Calculated properties

crystal	symmetry	system	functional	remark	result
wurtzite GaN	No. 186	magnesium–fluorine defect pair (Mg<sub>Ga</sub>–F<sub>i</sub>), charge 0, atom: N with 1 F at 1.51 Å and 3 Ga at 1.96 to 2.01 Å, 1.5 Å from the defect	r²SCAN	-	N Bader charge q (ground state) -0.81 e; change in N Bader charge relative to the perfect crystal 0.80 e
BPSG dielectric containing three boron and two phosphorus atoms per 14 silicon atoms (represented by Si<sub>28</sub>B<sub>6</sub>P<sub>4</sub>O<sub>75</sub>)	-	reaction Si-O + HBr → Si-Br + H-O of one molecule with one Si-O bond, TS structure for a 1.63 Å scissile bond chosen as representative, where the attacked silicon has 4 O ligands and the leaving oxygen binds 2 Si at 141° to the bond	r²SCAN+rVV10	the glass is a bond-switching model	Bader atomic charge Q of the attacked silicon centre 3.18 e; QTAIM charge of the leaving O atom -1.54 e; QTAIM charge of the molecule's Br atom -0.60 e; QTAIM charge of the transferred H atom 0.58 e